Formula & Symmetry & Theory & Result \\
\hline
Ir$_3$Ru & #65 & DFT (r2SCAN) & volume 14.0 Å³ per atom \\
CuIr$_2$Ti & #123 & r²SCAN+SOC & D(E) averaged from about 0.2 eV below to about 0.2 eV above E$_F$ 0.834 states/eV per atom; mean magnitude of the group velocity on the Fermi surface 2.766 10⁵ m/s \\
CaMgIn2 & Fm-3m & LDA (VWN) & calculated electronic band gap 0.00 eV \\
ordered TiS$_{0.5}$Se$_{0.5}$Te & #6 & BEEF-vdW & D(E) averaged from about 0.2 eV below to about 0.2 eV above E$_F$ 0.405 states/eV per atom \\